DFT results

Calculations on rhombohedral Rh3PO7 (R3m) with SevenNet-0 (machine-learned potential) (remark: without LO-TO splitting) yield a highest zone-center phonon of 1082 cm-1.
Calculations on rhombohedral NaBrF6 (R-3m) with DFT-PBEsol yield a formation energy of -1.5 eV/atom.
Calculations on cubic intermetallic Ir7Co (Fm-3m) with HSE03 yield a volume of 14 Å³/atom.
With MACE-MPA-0 (machine-learned potential), we obtain for orthorhombic intermetallic PtCu3Al (Imm2) (remark: without LO-TO splitting) a highest zone-center phonon of 283 cm-1.
Calculations on trigonal GaAgP2Se6 (P-31c) (+0.5% isotropic strain within the (0001) plane) with rev-vdW-DF2 yield an electron effective mass of 0.16 m_e.
Calculations on Si2H2Cl4 (P21/c) with DFT (LDA) (remark: doubtful) yield an electron effective mass of 1.34 m_e.
Calculations on trigonal Pb3Nb2TiO9 (lead niobium titanium oxide) (P-3m1) with hybrid DFT (HSE06) yield a density of states within about 0.4 eV of the Fermi level of 0.262 states/eV per atom.
With PBEsol+DMFT, we obtain for hexagonal LaNiSb (lanthanum nickel antimonide) (P63/mmc) (+1.2% isotropic strain within the (10-10) plane) a largest lasting moment of a d shell in the paramagnet of 0.052 μB, a largest instantaneous moment of a d shell of 0.968 μB and a mass enhancement of the quasiparticles of 1.161.